Calculated properties

| Formula | Space group | Theory | Result |
|---|---|---|---|
| Bi3O2(PO4)2 | P-1, no. 2 | r²SCAN | density of states at the Fermi level with spin-orbit coupling 0.26 per eV per atom |
| OsOBrCl | Imm2, no. 44 | r2SCAN+rVV10 | number of electrons in occupied 3p states per Cl atom 5.3; Cl 3p-band center vs. VBM (occupied states) -4.47 eV |
| Rb3PrTb2S6 | C2/m, no. 12 | r2SCAN+rVV10 | valence-band separation Ev1 − Ev2 0.00 eV |
| Y5Ge3C | P63/mcm, no. 193 | r²SCAN | L* value 72; a* value -7; colour coordinate b* 3; C* 7 |
| Sr4Mn3O10 | I4/mmm, no. 139 | HSE | maximum absolute local magnetic moment on Mn (atomic-sphere integration) 2.57 μ_B |
| KHPO3F | P21, no. 4 | r²SCAN | nearest-neighbour H–O distance 1.01 Å; nearest-neighbour P–O distance 1.48 Å; nearest-neighbour P–F distance 1.58 Å; nearest-neighbour K–O distance 2.65 Å; nearest-neighbour K–F distance 2.74 Å |
| Mn4RhS8 | C2/m, no. 12 | r²SCAN | magnetization M 0.00 Bohr magnetons per atom |
| Ca4MnFe3O10 | P21/c, no. 14 | r²SCAN | TMF 777 K; θCW -745 K |